Simulation summary

Within r2SCAN+rVV10, the reaction P=O + HF → P(F)-OH of one molecule with one P=O bond in phosphosilicate glass with one P to eight Si (modelled as Si32P4O74) (at one 1.45 Å bond picked as typical, with the attacked P bonded to O at 1.45, O at 1.55, O at 1.55 and O at 1.59 Å, and the double bond's O to 1 P) (remark: this method missed its lab check on reaction energies; the glass is a bond-switching model) is found to have a ΔG of reaction at 25 °C, 1 bar per gas of 0.60 eV, a ΔG of reaction at 400 °C, 1 bar per gas of 1.20 eV and a ΔG of reaction at 900 °C, 1 bar per gas of 1.97 eV.